1. molybdenum phosphide (MoP) [No. 187], freestanding 1.75 nm (0001) film, thickness 11 atomic layers, two Mo-terminated surfaces, plus an ordered top-side N adlayer, areal density 5.5 at./nm², T = 300 K, I ∥ [11-20]: RPBE on rescaled r2SCAN geometries (remark: not checked against measurements) ballistic Landauer conductance per unit width at μ − E_F = -0.2 eV 10.5 G₀/nm, ballistic Landauer conductance per unit width at μ − E_F = -0.1 eV 10.3 G₀/nm, ballistic Landauer conductance per unit width at μ − E_F = +0.1 eV 9.91 G₀/nm, ballistic Landauer conductance per unit width at μ − E_F = +0.2 eV 9.47 G₀/nm
2. molybdenum (Mo) [No. 229], freestanding 0.67 nm (110) film, slab of 3 atomic layers, ordered Cl adlayer (7.1 atoms/nm²) on the top surface, 300 K, transport along [1-1-1]: r²SCAN (remark: not checked against measurements; the adsorbed atoms are so close that they probably repel and overlap) width-normalised Sharvin conductance G_Sh/W 9.83 G₀/nm, G_ballistic/A 1.14 ×10¹⁵ S/m², specific ballistic conductance (G/A) divided by its bulk value 0.945, conductivity relative to bulk at the same constant relaxation time 0.535, G_bal/G_bal,clean along the same crystal direction 0.731
3. scandium trialuminide (Al3Sc) [No. 221], freestanding 1.89 nm (111) film, slab of 8 atomic layers, ordered F adlayer (3.5 atoms/nm²) on the top surface, 300 K, transport along [10-1]: PBEsol on rescaled r2SCAN geometries (remark: not checked against measurements) width-normalised Sharvin conductance G_Sh/W 8.12 G₀/nm, G_ballistic/A 0.334 ×10¹⁵ S/m², specific ballistic conductance (G/A) divided by its bulk value 0.580, conductivity relative to bulk at the same constant relaxation time 0.298, G_bal/G_bal,clean along the same crystal direction 0.885
4. nickel monosilicide (NiSi) [No. 62], freestanding 0.51 nm (100) film, 8 atomic planes, Si termination top and bottom, bulk-truncated d_12(Si–Ni) = 0.87 Å, 300 K, I ∥ [010]: r²SCAN (remark: not checked against measurements) ballistic Landauer conductance per unit width at μ − E_F = -0.2 eV 7.06 G₀/nm, ballistic Landauer conductance per unit width at μ − E_F = -0.1 eV 6.90 G₀/nm, ballistic Landauer conductance per unit width at μ − E_F = +0.1 eV 5.63 G₀/nm, ballistic Landauer conductance per unit width at μ − E_F = +0.2 eV 6.62 G₀/nm
5. cobalt disilicide (CoSi2) [No. 225], freestanding 1.13 nm (110) film, slab of 6 atomic layers, ordered O adlayer (5 atoms/nm²) on the top surface, 300 K, transport along [001]: PBEsol on rescaled r2SCAN geometries (remark: not checked against measurements) ballistic Landauer conductance per unit width at μ − E_F = -0.2 eV 7.14 G₀/nm, ballistic Landauer conductance per unit width at μ − E_F = -0.1 eV 6.91 G₀/nm, ballistic Landauer conductance per unit width at μ − E_F = +0.1 eV 6.85 G₀/nm, ballistic Landauer conductance per unit width at μ − E_F = +0.2 eV 6.15 G₀/nm
6. palladium silicide (Pd2Si) [No. 189], freestanding 0.55 nm (0001) film, 3-atomic-layer slab, Pd/Si-terminated on both sides with an as-cut spacing of 1.75 Å to the next Pd/Si layer, transport along [1-100] at 300 K: PBEsol on rescaled r2SCAN geometries (remark: not checked against measurements) ballistic Landauer conductance per unit width at μ − E_F = -0.2 eV 2.60 G₀/nm, ballistic Landauer conductance per unit width at μ − E_F = -0.1 eV 3.27 G₀/nm, ballistic Landauer conductance per unit width at μ − E_F = +0.1 eV 6.71 G₀/nm, ballistic Landauer conductance per unit width at μ − E_F = +0.2 eV 6.28 G₀/nm
7. ruthenium (Ru) [No. 194], freestanding 1.17 nm (10-10) film, 10 atomic planes, Ru termination top and bottom with bulk-truncated d_12 = 0.78 Å, ordered N adsorption on the top side, coverage 8.7 atoms/nm², 300 K, I ∥ [1-210]: PBEsol on rescaled r2SCAN geometries (remark: not checked against measurements; functionals differ widely on its moments) ballistic Landauer conductance per unit width at μ − E_F = -0.2 eV 16.1 G₀/nm, ballistic Landauer conductance per unit width at μ − E_F = -0.1 eV 17.3 G₀/nm, ballistic Landauer conductance per unit width at μ − E_F = +0.1 eV 17.8 G₀/nm, ballistic Landauer conductance per unit width at μ − E_F = +0.2 eV 19.3 G₀/nm
8. cobalt aluminide (CoAl) [No. 221], freestanding 0.8 nm (110) film, slab of 4 atomic layers, ordered Cl adlayer (8.9 atoms/nm²) on the top surface, 300 K, transport along [001]: GGA-PBEsol (remark: not checked against measurements; the adsorbed atoms are so close that they probably repel and overlap) width-normalised Sharvin conductance G_Sh/W 8.82 G₀/nm, G_ballistic/A 0.855 ×10¹⁵ S/m², specific ballistic conductance (G/A) divided by its bulk value 1.76, conductivity relative to bulk at the same constant relaxation time 1.22, G_bal/G_bal,clean along the same crystal direction 0.927
9. tungsten carbide (WC) [No. 187], freestanding 1.28 nm (0001) film, conduction along [11-20] at 300 K, 9 layers of atoms, each face ending in tungsten: PBEsol on rescaled r2SCAN geometries (remark: not checked against measurements) ballistic Landauer conductance per unit width at μ − E_F = -0.2 eV 7.95 G₀/nm, ballistic Landauer conductance per unit width at μ − E_F = -0.1 eV 7.53 G₀/nm, ballistic Landauer conductance per unit width at μ − E_F = +0.1 eV 6.80 G₀/nm, ballistic Landauer conductance per unit width at μ − E_F = +0.2 eV 6.53 G₀/nm
10. nickel monoaluminide (NiAl) [No. 221], freestanding 3.06 nm (111) film, conduction along [10-1] at 300 K, 37 layers of atoms, each face ending in aluminum: r²SCAN (remark: not checked against measurements) ballistic Landauer conductance per unit width at μ − E_F = -0.2 eV 28.1 G₀/nm, ballistic Landauer conductance per unit width at μ − E_F = -0.1 eV 26.4 G₀/nm, ballistic Landauer conductance per unit width at μ − E_F = +0.1 eV 28.0 G₀/nm, ballistic Landauer conductance per unit width at μ − E_F = +0.2 eV 26.7 G₀/nm
11. osmium (Os) [No. 194], freestanding 2.38 nm (0001) film, 11 monolayers, 300 K, transport along [11-20]: PBEsol + non-self-consistent spin-orbit coupling on rescaled r2SCAN geometries (remark: not checked against measurements) width-normalised Sharvin conductance G_Sh/W 36.9 G₀/nm, G_ballistic/A 1.21 ×10¹⁵ S/m², specific ballistic conductance (G/A) divided by its bulk value 1.07, conductivity relative to bulk at the same constant relaxation time 0.975
12. niobium disilicide (NbSi2) [No. 180], freestanding 0.44 nm (0001) film, 2 monolayers, 300 K, transport along [10-10]: PBEsol + non-self-consistent spin-orbit coupling on rescaled r2SCAN geometries (remark: not checked against measurements) ballistic Landauer conductance per unit width at μ − E_F = -0.2 eV 3.47 G₀/nm, ballistic Landauer conductance per unit width at μ − E_F = -0.1 eV 3.84 G₀/nm, ballistic Landauer conductance per unit width at μ − E_F = +0.1 eV 4.30 G₀/nm, ballistic Landauer conductance per unit width at μ − E_F = +0.2 eV 3.71 G₀/nm
13. rhodium (Rh) [No. 225], freestanding 0.38 nm (100) film, 2 monolayers, 300 K, transport along [011]: PBEsol on rescaled r2SCAN geometries (remark: not checked against measurements; functionals differ widely on its moments) ballistic Landauer conductance per unit width at μ − E_F = -0.2 eV 12.6 G₀/nm, ballistic Landauer conductance per unit width at μ − E_F = -0.1 eV 12.8 G₀/nm, ballistic Landauer conductance per unit width at μ − E_F = +0.1 eV 11.4 G₀/nm, ballistic Landauer conductance per unit width at μ − E_F = +0.2 eV 9.62 G₀/nm
14. aluminum (Al) [No. 225], freestanding 0.69 nm (111) film, slab of 3 atomic layers, ordered O adlayer (7.3 atoms/nm²) on the top surface, 300 K, transport along [1-21]: r²SCAN (remark: not checked against measurements) width-normalised Sharvin conductance G_Sh/W 6.29 G₀/nm, G_ballistic/A 0.706 ×10¹⁵ S/m², specific ballistic conductance (G/A) divided by its bulk value 0.496, conductivity relative to bulk at the same constant relaxation time 0.269, G_bal/G_bal,clean along the same crystal direction 0.575
15. zirconium nitride (ZrN) [No. 225], freestanding 0.66 nm (111) film, conduction along [1-21] at 300 K, 5 layers of atoms, each face ending in zirconium: RPBE on rescaled r2SCAN geometries (remark: not checked against measurements) ballistic Landauer conductance per unit width at μ − E_F = -0.2 eV 5.47 G₀/nm, ballistic Landauer conductance per unit width at μ − E_F = -0.1 eV 5.82 G₀/nm, ballistic Landauer conductance per unit width at μ − E_F = +0.1 eV 3.65 G₀/nm, ballistic Landauer conductance per unit width at μ − E_F = +0.2 eV 4.65 G₀/nm
16. CoSi [P213], free-standing 0.66 nm thick (100) film, 12 atomic layers, both faces Co/Si-terminated and cut 0.87 Å above the next Co/Si layer, with 5.2 F atoms/nm² adsorbed in an ordered layer on the top face, 300 K, current along the less conductive in-plane <100> axis: r²SCAN (remark: not checked against measurements; magnetic here, unlike the bulk, perhaps spuriously; functionals differ widely on its moments) width-normalised Sharvin conductance G_Sh/W 2.24 G₀/nm, G_ballistic/A 0.264 ×10¹⁵ S/m², specific ballistic conductance (G/A) divided by its bulk value 4.02, conductivity relative to bulk at the same constant relaxation time 4.89, majority-spin ballistic conductance fraction G_maj/(G_maj + G_min) 75 %, G_bal/G_bal,clean along the same crystal direction 0.699